DFT results

Pca2_1 HfO$_{2}$ (101) slab in vacuum (8 cation layers), polar axis c, with 2 H2O taken up on each face and 1 × (H⁺ taken off on the positive face and H⁺ added on the negative face) per 36 Å² cell by r2SCAN+rVV10 (remark: not checked against measurements) -> surface stress along the cell's 5.01 Å edge (positive if tensile) -0.53 N/m, surface stress perpendicular to the cell's 5.01 Å edge (positive if tensile) 2.17 N/m, magnitude of the shear surface stress along the cell's 5.01 Å edge 0.39 N/m